{"compound": "amorphous Ga-Zn-O with Ga:Zn = 1:1", "system": "O atom (bonded to 1 Ga and 3 Zn; 2.88 Å from the defect) at interstitial H (charge -1; as a hydroxyl; nearest metals Zn at 2.2 Å, Zn at 2.3 Å, Ga at 2.4 Å, Ga at 2.5 Å and Zn at 2.6 Å)", "method": "LAK on r2SCAN geometries", "remark": "such values missed their lab check; a learned potential made the glass; metals trap two of the electrons; includes a lasting rearrangement of the glass", "quadrupole coupling C_Q of ¹⁷O [MHz]": -2.60}
{"compound": "amorphous indium gallium zinc oxide with an atomic ratio of In:Ga:Zn = 2:3:1", "system": "O atom (bonded to 1 In, 1 Ga and 1 Zn; 3.86 Å from the defect) at interstitial H (charge -1; as H on metal; nearest metals Zn at 1.6 Å, Ga at 1.7 Å, Ga at 3.2 Å, Ga at 3.5 Å and Zn at 3.6 Å)", "method": "r2SCAN", "remark": "such values missed their lab check; a learned potential made the glass; usually not the lowest form at this charge", "quadrupole coupling C_Q of ¹⁷O [MHz]": 5.19, "field-gradient asymmetry η": 0.57}
{"compound": "amorphous indium gallium zinc oxide with an atomic ratio of In:Ga:Zn = 1:4:1", "system": "O atom (bonded to 3 Ga; 1.62 Å from the defect) at interstitial H (charge -1; as a hydroxyl; nearest metals Zn at 2.4 Å, Ga at 2.4 Å, Ga at 2.4 Å, Ga at 2.5 Å and Ga at 2.7 Å)", "method": "r2SCAN", "remark": "such values missed their lab check; a learned potential made the glass; metals trap two of the electrons, and in HSE06 such forms are almost never as stable as charge +1; includes a lasting rearrangement of the glass", "quadrupole coupling C_Q of ¹⁷O [MHz]": 5.17, "field-gradient asymmetry η": 0.24}
{"compound": "amorphous Ga-Zn oxide (Ga:Zn = 1:5)", "system": "O atom (bonded to 4 Zn at 1.93 to 2.08 Å), defect-free, quenched sample 3", "method": "r2SCAN with semicore states", "remark": "such values missed their lab check; a learned potential made the glass", "quadrupole coupling C_Q of ¹⁷O [MHz]": 2.19}
{"compound": "amorphous In-Ga oxide (In:Ga = 1:5)", "system": "O atom (bonded to 3 Ga; to 4 Ga without the defect; 2.92 Å from the defect) at an O vacancy (charge 0; the missing O was bonded to 3 Ga; nearest metals Ga at 1.4 Å, Ga at 1.7 Å, Ga at 2.1 Å, Ga at 3.1 Å and Ga at 3.6 Å)", "method": "r2SCAN", "remark": "such values missed their lab check; a learned potential made the glass", "quadrupole coupling C_Q of ¹⁷O [MHz]": 5.24, "field-gradient asymmetry η": 0.37}
{"compound": "amorphous Ga-Zn-O with Ga:Zn = 2:1", "system": "O atom (bonded to 2 Ga and 1 Zn at 1.83 to 2.02 Å), defect-free quenched configuration #6", "method": "r2SCAN with semicore states", "remark": "such values missed their lab check; a learned potential made the glass", "quadrupole coupling C_Q of ¹⁷O [MHz]": 6.20}
{"compound": "amorphous In-Zn-O with In:Zn = 1:2", "system": "O atom (bonded to 1 In and 3 Zn; 3.77 Å from the defect) at an O vacancy (charge 0; the missing O was bonded to 2 In and 2 Zn; nearest metals In at 1.8 Å, Zn at 1.8 Å, Zn at 2.5 Å, In at 2.7 Å and Zn at 3.1 Å)", "method": "HSE06 on r2SCAN geometries", "remark": "such values missed their lab check; a learned potential made the glass", "quadrupole coupling C_Q of ¹⁷O [MHz]": -0.99}
{"compound": "amorphous Ga-Zn-O with Ga:Zn = 5:1", "system": "O atom (bonded to 3 Ga; 3.21 Å from the defect) (the higher in coupling of 2 such) at an O vacancy (charge 0; the missing O was bonded to 3 Ga; nearest metals Ga at 1.6 Å, Ga at 1.6 Å, Ga at 2.9 Å, Zn at 3.7 Å and Ga at 3.7 Å)", "method": "r2SCAN", "remark": "such values missed their lab check; a learned potential made the glass", "quadrupole coupling C_Q of ¹⁷O [MHz]": 5.87, "field-gradient asymmetry η": 0.19}